amorphous InGaZnO4, reaction In-O + H2S → In-SH + H-O of one molecule with one In-O bond, at one 2.07 Å bond picked for a low transition state and for a low product, with the attacked In bonded to 5 O, and the leaving O to 1 Zn, 2 Ga and 1 In at angles of 93°, 117° and 129° to the bond, in the product / r2SCAN+rVV10 (remark: a learned potential made the glass; other bonds change too; the molecule splits at another bond first; the attacked bond doesn't fully break) / distance from the attacked In to the leaving O 2.21 Å / distance from the attacked In to the molecule's S 2.75 Å / distance from the molecule's S to the transferred H 3.99 Å / distance from the leaving O to the transferred H 1.00 Å